Calculated properties

crystal & space group & case & functional & remark & result \\
\hline
Hf(NEt2)4 adsorbed on Mo(110), with half a layer of O in threefold hollows (2×1) & - & molecularly adsorbed at 0.55 per nm² & r2SCAN+rVV10 & not checked against measurements; at best metastable, as a reacted form is lower in r2SCAN+rVV10 & adsorption energy, negative when adsorption is favourable -2.18 eV \\
reaction Rh(acac)(CO)2(g) + 1/2 H2(g) → Rh(s) + CH3CCH(g) + CH2CO(g) + 2 CO(g) + H2O(g) & - & acac: acetylacetonate & optB88-vdW//rev-vdW-DF2 & this method missed its lab check, putting depositions too far uphill & ZPE-uncorrected reaction energy (electronic energies only) 4.46 eV; Gibbs free energy of reaction at 200 °C and 1 bar partial pressure of each gas 1.53 eV; Gibbs free energy of reaction at 300 °C and 1 bar partial pressure of each gas 0.97 eV; Gibbs free energy of reaction at 400 °C and 1 bar partial pressure of each gas 0.41 eV \\
YAg$_{2}$ & I4/mmm & - & PBEsol + Boltzmann transport with electron-phonon scattering & the same calculation in r2SCAN missed its lab check & ρ$_{ph}$ along the a axis at 295 K 10.1 μΩ·cm; ρ$_{c}$(295 K), phonon-limited 11.4 μΩ·cm; phonon-limited resistivity 3/Tr(σ) at 295 K 10.5 μΩ·cm; carrier mean free path of the electrons at 295 K, as the ρλ product over the electron-phonon resistivity 15.1 nm \\
MoSi2 & I4/mmm & free-standing 0.59 nm thick (101) film, 6 atomic layers, both faces Si-terminated and cut 0.99 Å above the next Mo layer, 300 K, current along [010] & PBEsol on rescaled r2SCAN geometries & not checked against measurements & ballistic Landauer conductance per unit width at μ − E$_{F}$ = -0.2 eV 5.94 G₀/nm; ballistic Landauer conductance per unit width at μ − E$_{F}$ = -0.1 eV 5.48 G₀/nm; ballistic Landauer conductance per unit width at μ − E$_{F}$ = +0.1 eV 4.82 G₀/nm; ballistic Landauer conductance per unit width at μ − E$_{F}$ = +0.2 eV 4.50 G₀/nm \\
pristine Cu(111) & - & MoO2Cl2 adsorbed on a full inhibitor layer of acetylacetone (enol) (bound by Hacac → C5H7O2* + ½ H2; 2.7 per nm²), supercell area 1.48 nm², p$_{gas}$ = 10 Pa & transition-state theory on r2SCAN+rVV10 & not checked against measurements; the adsorbed precursor is ionized, so this holds only at about one per cell; with estimated vibrations & log10(equilibrium coverage) of the molecularly adsorbed species at 400 °C, as a fraction of sites and with reactions neglected -7.9 \\
AlHF2 adsorbed on Al-terminated Al3Ti(110) & - & - & rev-vdW-DF2 & - & ΔZPE of adsorption 0.02 eV; net atoms-in-molecules (AIM) charge of the adsorbate -1.06 e; ΔΦ upon adsorption (1 adsorbate per 1.4 nm²) 0.33 eV; highest unscaled harmonic adsorbate frequency ω$_{max}$ 1841 cm⁻¹ \\
*CCHCHCHC(C)CHC → *CCHC(C)CHCHCC + *H over Ru(0001) & - & - & harmonic transition-state theory on rev-vdW-DF2 & this method missed its lab check on barriers & log10 of the rate constant of the forward reaction in s⁻¹ at 200 °C 0.1; log10 of the rate constant of the forward reaction in s⁻¹ at 300 °C 2.5; log10 of the rate constant of the forward reaction in s⁻¹ at 400 °C 4.1; log10 of the backward rate constant in site⁻¹ s⁻¹ at 300 °C and unit coverages 3.5 \\
gaseous LaCl2(OMe) & - & name: dichloro(methoxo)lanthanum & ωB97X-D3(BJ) & - & La–Cl distance (center to ligand) 2.622 Å; lanthanum–oxygen distance 2.133 Å; angle subtended at La by two Cl atoms 121 °; minimum Cl-La-O angle 115 °; max. bond angle Cl-La-O 116 ° \\
InGaZnO$_{4}$ in a low-density amorphous state at 4.75 g/cm³ & - & O atom (bonded to 2 In and 1 Zn; 3.60 Å from the defect) at an O vacancy holding one H (charge +1; as H on metal; the missing O was bonded to 1 In, 1 Ga and 2 Zn; nearest metals Zn at 1.7 Å, Zn at 1.9 Å, Ga at 2.2 Å, In at 2.5 Å and Zn at 3.1 Å) & r2SCAN meta-GGA & not checked against measurements; a learned potential made the glass; without the cell's charged background, about 0.2 eV higher per unit of positive charge; with the core hole its sign may differ & O 1s binding energy shift in the initial-state approximation, relative to the O mean in the pristine film -0.08 eV; initial-state chemical shift of the O 1s XPS binding energy from the same atom's defect-free value 0.03 eV \\
a-GaZnO (Ga:Zn = 1:1) & - & Zn atom (neighbours O at 1.91, 2.00, 2.06 and 2.09 Å; nearest metal Zn at 2.66 Å; 4.35 Å from the defect) at an O vacancy (charge +1; the missing O was bonded to 2 Ga and 2 Zn; nearest metals Ga at 1.7 Å, Zn at 2.0 Å, Ga at 2.5 Å, Zn at 2.7 Å and Zn at 2.9 Å) & LAK on r2SCAN geometries & a learned potential made the glass; this form is never the stable one in HSE06 & s-projected atomic spin population (PAW sphere) 0.002 electrons; spin-up minus spin-down p occupancy of the atom's PAW sphere 0.001 electrons; on-site d spin population (PAW sphere) 0.000 electrons \\
bare monoclinic HfO2(-111) & - & surface Hf atom (bonded to 6 O, and to Cl of the adsorbate; 1.4 Å below the adsorbate-free surface's top heavy atom; one of 4 alike) beside intact adsorbed HfCl4, coverage 0.76 per nm² & r2SCAN ΔSCF on r2SCAN+rVV10 geometries & its lab check passed, but had no case like this; partly dissociated, with a bond stretched by over 18%; less sure for a transition metal in a compound & Hf 4f7/2 chemical shift referenced to the substrate's own Hf 4f7/2 line 0.04 eV; initial-state component of the Hf 4f7/2 binding energy shift with respect to the substrate line 0.01 eV; final-state contribution to the Hf 4f7/2 core-level shift relative to the substrate peak 0.03 eV \\
RuCp adsorbed on Ru/Si-terminated CsCl-type RuSi(110) & - & - & rev-vdW-DF2 & - & minimum bond length from adsorbed-species ruthenium to surface silicon 2.38 Å; shortest ruthenium-ruthenium bond from adsorbate to surface 2.49 Å; d$_{max}$(Ru-C) within the adsorbate 2.28 Å; length of the longest C-C bond within the adsorbed species 1.44 Å \\
ordered In$_{0.75}$Al$_{0.25}$As & P-43m & Ti$_{In}$, alloy with ordered site occupancies & DD-RSH-CAM & this method missed its lab check on levels & E$_{ZPL}$ (electron capture, initial charge +1) 0.98 eV \\
a-InZnO (In:Zn = 1:5) & - & O atom (bonded to 1 In and 3 Zn at 2.00 to 2.08 Å), non-defective cell, melt-quench realization 2 & r2SCAN meta-GGA & such values missed their lab check; a learned potential made the glass & ¹⁷O quadrupole coupling constant (C_Q) 1.63 MHz; electric-field-gradient (EFG) asymmetry η 0.67 \\
3-atom Mo cluster on bare distorted cubic TaN(100) & - & most stable structure located, not reacted with the substrate & DFT (PBEsol) & the same calculation in r2SCAN+rVV10 missed its lab check; rests on an intact structure that is metastable against reacting with the surface; a soft, vacancy-free slab, unlike the real crystal & energy gain per atom on clustering of isolated adatoms (positive if clustering is favorable) 1.17 eV; energy cost of splitting off one atom as an isolated adatom 1.71 eV; E$_{form}$ per atom (vs. bulk metal) 2.06 eV; cluster binding energy per atom with respect to atoms in vacuum (> 0 if bound) 5.06 eV \\
amorphous SiO$_{2}$ with 4.1 OH/nm² & - & reaction O-H* + RuO4 → O-RuO3(OH)* at a full inhibitor layer of (dimethylamino)trimethylsilane (bound by SiMe3(NMe2) + H* → SiC3H9* + C2H7N; 2.8 per nm²), 1.45 nm² of surface per supercell & optB88-vdW//r2SCAN+rVV10 & not checked against measurements; one patch of a glass that a learned potential made; the slab has a lower form & ΔE$_{TS}$ (vs. separated reactants) 1.47 eV; transition-state energy relative to the adsorbed state 1.90 eV; TS energy on the inhibited surface relative to that on the uninhibited surface, each at its best site 0.94 eV; reaction energy before product desorption, relative to the separated reactants 1.28 eV \\
CoCp2 adsorbed on bare Ti(0001) & - & molecularly adsorbed at 0.84 per nm² & r2SCAN+rVV10 & partly dissociated, with a bond stretched by over 18%; may include a change of the slab's magnetic state; the slab's magnetism is unchecked; the slab's magnetism is probably much exaggerated; some Bader basins are ill defined & net QTAIM charge of the adsorbate -3.38 e \\
(10-10) LaCl$_{3}$ & - & reaction La* + Cl* + CH4(g) → La(CH3)* + HCl(g) at a top La atom (originally bonded to 8 Cl), periodic surface cell, 1.96 nm² in area & rev-vdW-DF2//r2SCAN+rVV10 & not checked against measurements & ligand uptake energy (negative = exothermic) 2.85 eV \\
wurtzite gallium nitride & - & Ga vacancy, charge state -3, free-carrier scattering neglected, defect concentration 1 × 10²⁰ cm⁻³, directionally averaged & r2SCAN + T-matrix and Boltzmann transport & this method missed its lab check on dopants that give free carriers; the defect's scattering is probably a little low; a lower structure may have been missed; this charge state may not be the stable one & κ$_{ph}$ at T = 200 K 125 W m⁻¹ K⁻¹; κ$_{ph}$ at T = 400 K 71.5 W m⁻¹ K⁻¹; κ$_{ph}$ at T = 600 K 53.1 W m⁻¹ K⁻¹ \\
Br-terminated Ge(001)-(2×1) & - & reaction H2(g) + Br* → H* + HBr(g) (exchange with a surface group; the two bonds swap partners) at a surface Ge atom, slab model with a 2.56 nm² lateral cell & ωB97M-V//r2SCAN+rVV10 & not checked against measurements & energy of adsorption before reaction, with negative values for bound states -0.04 eV; ΔE$_{rxn}$ from the separated reactants to the separated products 0.64 eV; reaction energy from separated reactants to adsorbed products, before desorption 0.47 eV; desorption energy of the volatile product 0.18 eV \\
gas-phase ion-pair formation e⁻ + SnHMe → SnH⁺ + CH3⁻ + e⁻ & - & - & B2GP-PLYP-D3(BJ)//ωB97X-D3(BJ) & not checked against measurements & thermochemical onset at 0 K 9.57 eV \\
cubic strontium titanate & - & Cu$_{Sr}$ & HSE06 hybrid DFT & this method missed its lab check on levels & E$_{ZPL}$ (electron capture, initial charge +1) 2.31 eV; lattice relaxation energy for electron capture by the +1 charge state 1.24 eV; mean phonon energy E$_{ph}$ for capture of an electron by the +1 charge state 75 meV; lower bound on the Huang–Rhys factor S for electron capture in charge state +1 16.4; classical activation energy for non-radiative electron capture by a centre of charge +1 0.23 eV; vertical emission energy for radiative electron capture by the +1 state 1.08 eV \\
perovskite SrTiO3 with 1 Ti vacancy and 2 O vacancies in 4 formula units & - & lowest arrangement found, stress-free, space group P1, pseudocubic axes a ≤ b ≤ c & DFT (PBEsol) & not checked against measurements & length of lattice vector a 3.831 Å; b-axis lattice constant 3.861 Å; unit cell parameter c 4.030 Å; volume per formula unit 59.49 Å^3; average cation–anion–cation bond angle between linked octahedra 165.4 °; largest absolute difference between a cell angle and 90° 3.7 ° \\
H:Si$_{0.5}$Ge$_{0.5}$(100)-(2×1) with both atoms of every dimer singly H-terminated & - & Hf atom (bonded to H and 4 Br) of intact adsorbed HfBr4, 0.82 nm⁻² coverage & r2SCAN on r2SCAN+rVV10 geometries & one random arrangement of the alloy; less sure, as electrons probably drifted into a level that the hole pulls down & Bader atomic charge q(Hf) in the core-hole final state, hole charge counted 2.03 e; ΔN$_{Bader}$ of the adsorbate (core-hole state minus ground state, overestimates charge transfer) 0.21 \\